{"formula": "the fcc Cu(111) / 7.5 H atoms per nm² / fcc Cu(111) junction", "case": "listed from the bottom up, close-packed rows parallel, the two leads aligned", "xc": "r²SCAN", "remark": "an idealized interface", "net Bader charge per area of the H [e/nm²]": -2.1}
{"formula": "H at 7 atoms per nm² sandwiched between hcp Ru(0001) leads", "case": "written bottom/top, parallel close-packed rows", "xc": "r²SCAN", "remark": "an idealized interface", "net Bader charge per area of the H [e/nm²]": -1.6}